formula, space group, case, method, result
Co2NiCu4, P1, same cell size and shape as Co2PtCu4, DFT-r2SCAN, computed band gap 0.00 eV
Ir2CoPdSi2, P3m1, -3% biaxial strain in the (0001) plane, HSEsol, density of states within about 0.4 eV of the Fermi level 0.275 states/eV per atom; spin polarisation near the Fermi level -16.66 %; largest spin moment on one atom 2.105 μB